Calculated properties

## WRh2Al (P4/mmm), -1% biaxial strain in the (100) plane
DFT-PBEsol results
density of states within about 0.2 eV of the Fermi level: 0.300 states/eV per atom
mean Fermi velocity: 6.156 10⁵ m/s
energy relative to the unstrained cell: 4.651 meV/atom
mean in-plane stress, positive in tension: -5.437 GPa

## Cu8SnGe (P422), +1% uniaxial strain along [110], other dimensions held
r²SCAN+SOC results
density of states within about 0.2 eV of the Fermi level: 0.239 states/eV per atom
energy relative to the unstrained cell: 0.771 meV/atom
uniaxial stress, positive in tension: 1.730 GPa

## NiAs-type AlAs (P63/mmc, hexagonal)
DFT-HSE06 results
density of states within about 0.2 eV of the Fermi level: 0.136 states/eV per atom

## C15 YNi2
LAK results
density of states within about 0.2 eV of the Fermi level: 0.486 states/eV per atom